First-principles data

* bare cubic TaN(100), distorted, B atom (bonded to 3 Cl, and to N of the surface) of intact adsorbed BCl3, coverage 0.65 per nm²: r²SCAN+rVV10 (remark: the thin slab distorts; the surface is metastable, as it has a lower form; a bond of the surface opens) smallest bond length d(B–Cl) 1.81 Å, longest B-Cl bond distance 1.96 Å, B–N bond length to the surface 1.48 Å, z coordinate relative to the highest non-hydrogen atom of the slab without adsorbate 1.7 Å